Simulation summary

## gaseous B(SiMe3)Cl2, name: dichloro(trimethylsilyl)borane
binary-encounter-Bethe (BEB) theory on Hartree-Fock orbitals with an ωB97M-V threshold results
remark: not checked against measurements
total electron-impact ionization cross section Q_ion(10 eV): 0.0468 Å²
total electron-impact ionization cross section Q_ion(12 eV): 0.384 Å²
total electron-impact ionization cross section Q_ion(15 eV): 2.01 Å²
total electron-impact ionization cross section Q_ion(20 eV): 6.69 Å²
total electron-impact ionization cross section Q_ion(30 eV): 13.3 Å²
total electron-impact ionization cross section Q_ion(50 eV): 18.5 Å²

## gaseous NiH, name: nickel monohydride
binary-encounter-Bethe (BEB) theory on Hartree-Fock orbitals with an ωB97M-V threshold results
remark: not checked against measurements; Hartree-Fock's electronic state may differ from DFT's
total electron-impact ionization cross section Q_ion(10 eV): 0.208 Å²
total electron-impact ionization cross section Q_ion(12 eV): 0.572 Å²
total electron-impact ionization cross section Q_ion(15 eV): 1.19 Å²
total electron-impact ionization cross section Q_ion(20 eV): 2.02 Å²
total electron-impact ionization cross section Q_ion(30 eV): 3.06 Å²
total electron-impact ionization cross section Q_ion(50 eV): 3.72 Å²

## gaseous CH2Cl, name: chloromethyl radical
binary-encounter-Bethe (BEB) theory on Hartree-Fock orbitals with an ωB97M-V threshold results
remark: not checked against measurements
total electron-impact ionization cross section Q_ion(10 eV): 0.109 Å²
total electron-impact ionization cross section Q_ion(12 eV): 0.289 Å²
total electron-impact ionization cross section Q_ion(15 eV): 0.869 Å²
total electron-impact ionization cross section Q_ion(20 eV): 2.15 Å²
total electron-impact ionization cross section Q_ion(30 eV): 4.04 Å²
total electron-impact ionization cross section Q_ion(50 eV): 5.59 Å²

## gaseous Al(OEt), name: ethoxoaluminium
binary-encounter-Bethe (BEB) theory on Hartree-Fock orbitals with an ωB97M-V threshold results
remark: not checked against measurements
total electron-impact ionization cross section Q_ion(10 eV): 0.349 Å²
total electron-impact ionization cross section Q_ion(12 eV): 0.961 Å²
total electron-impact ionization cross section Q_ion(15 eV): 2.15 Å²
total electron-impact ionization cross section Q_ion(20 eV): 4.32 Å²
total electron-impact ionization cross section Q_ion(30 eV): 7.32 Å²
total electron-impact ionization cross section Q_ion(50 eV): 9.60 Å²